Computed values

Formula	System	Theory	Remark	Result
corundum (alumina)	carbon–vacancy defect pair (C_Al–V_Al), charge +2, spin 2, about C1 symmetry, nucleus: O with 4 Al at 1.87 to 2.00 Å, 4.9 Å from the atom with the most spin	r2SCAN on HSE06 geometries	the ground state is unsure	quadrupole coupling eQVzz/h of ¹⁷O 3.11 MHz; net spin on the atom (in its Voronoi cell) 0.153 electrons
SiH2Cl2 on W(110)	-	RPBE//rev-vdW-DF2	the same calculation in rev-vdW-DF2 missed its lab check; some starts fell apart, so it may be short-lived	adsorption energy (negative if bound) -1.83 eV; formation energy (against HCl(g), SiH4(g) and H2(g)) -3.26 eV
gas-phase dissociative electron attachment e⁻ + AlMe2(hfac) → AlMe(hfac)⁻ + CH3	hfac: hexafluoroacetylacetonato	r2SCAN-D4//ωB97X-D3(BJ)	not checked against measurements; a ground state's spin is unsure	thermochemical threshold energy at 0 K 1.03 eV
clean NiAl(110) slab	Ti atom (bonded to 4 Cl, and to Ni of the surface) of intact adsorbed TiCl4, coverage 1.08 × 10¹⁴ cm⁻²	r2SCAN ΔSCF on r2SCAN+rVV10 geometries	not checked against measurements; less sure for a transition metal in a compound	core-level Ti 2p3/2 binding-energy shift (relative to Ti bonded to 4 Cl in gaseous TiCl4, after adding the adsorbate-free surface's work function) -5.01 eV; initial-state part of the Ti 2p3/2 shift (relative to Ti bonded to 4 Cl in gaseous TiCl4, after adding the adsorbate-free surface's work function) -1.16 eV; final-state (screening) part of the Ti 2p3/2 shift (relative to Ti bonded to 4 Cl in gaseous TiCl4, after adding the adsorbate-free surface's work function) -3.85 eV